{"formula": "SbSO", "sg": "I4/mmm", "case": "+1% uniaxial strain along [110]", "xc": "HSE06", "E_strained − E_unstrained [meV atom⁻¹]": 1.083, "uniaxial stress (tension positive) [GPa]": 1.988}
{"formula": "K2TlCl3", "sg": "Immm", "case": "+1.5% biaxial strain in the (100) plane", "xc": "LDA", "E_strained − E_unstrained [meV atom⁻¹]": 1.664, "average of the two in-plane principal stresses (tension taken as positive) [GPa]": 0.601}
{"formula": "Ti2ZnN", "sg": "P63/mmc", "case": "+2.4% uniaxial strain along [1-100]", "xc": "MACE-MPA-0 (machine-learned potential)", "E_strained − E_unstrained [meV atom⁻¹]": 4.967, "uniaxial stress (tension positive) [GPa]": 4.938}
{"formula": "Sc2FeRuIn2", "sg": "Amm2", "case": "+3.6% uniaxial strain along [100]", "xc": "optB86b-vdW", "E_strained − E_unstrained [meV atom⁻¹]": 10.62, "uniaxial stress (tension positive) [GPa]": 5.442}